Calculated properties

Task: estimate the hybrid DFT (HSE06) result for LaCuOS (space group P6̄m2).
Answer: calculated minimum direct band gap 1.306 eV
In experiments on LaCuOS (P4/nmm), the band gap is 3.1 eV (298 K).

Q: What does revPBE+D3(BJ) give for ZnSiN₂ (space group R3̄m)?
A: The calculated minimum direct band gap is 3.007 eV.

Q: What does DFT (LDA) give for a 2D slab of W₂S₃Se (space group Cm) (3 layers thick)?
A: The calculated minimum direct band gap is 0.895 eV.

Task: estimate the PBE0@PBE result for corundum-type Rh₂O₃ (0001) (t_film = 9.2 Å).
Answer: calculated minimum direct band gap 2.469 eV
As measured, bulk Rh2O3 (III, Pbca) has a band gap of 1.2 eV.

Task: estimate the DFT (r2SCAN) result for InGaPAs (112̄0) (space group R3m) (t_film = 8.1 Å).
Answer: calculated minimum direct band gap 1.659 eV

Task: estimate the PBE+D3(BJ) result for alpha-LiFeO2-type LiInO₂ (001) (t_film = 9.5 Å).
Answer: calculated minimum direct band gap 1.591 eV

Q: What does PBE+D3 give for In₂Ga₄SeS₅ (space group Cm)?
A: The calculated minimum direct band gap is 1.028 eV.

Task: estimate the hybrid DFT (HSE06) result for RbBiO₂ (001) (space group C2/c) (t_film = 5.0 Å).
Answer: calculated minimum direct band gap 3.458 eV